{"compound": "chalcopyrite CaGeN2", "method": "HSE", "calculated energy band gap [eV]": 4.03}
{"compound": "K2Zn3SiAs4", "space_group": "C222", "method": "GW (G₀W₀@r²SCAN)", "calculated energy band gap [eV]": 1.22}
{"compound": "YZnPO", "space_group": "R-3m", "method": "HSE", "calculated energy band gap [eV]": 2.05}
{"compound": "LiCuAs2", "space_group": "P2_1/c", "method": "HSE", "calculated energy band gap [eV]": 0.00}